Calculated properties

HSE predicts that a regular Si-Si bond with added H near the interface of SiO2 on Si0.75Ge0.25(001) strained to Si (1.5 Å into the Si0.75Ge0.25 from interface 1) (remark: one site in one model; the passivant doesn't stay bonded at the defect; the defect moves or rebonds away from this site; this method missed its lab check) has an energy of the +1/0 transition level relative to the valence-band edge of Si₀.₇₅Ge₀.₂₅ of 0.05 eV and an energy of the 0/-1 transition level relative to the valence-band edge of Si₀.₇₅Ge₀.₂₅ of 0.78 eV.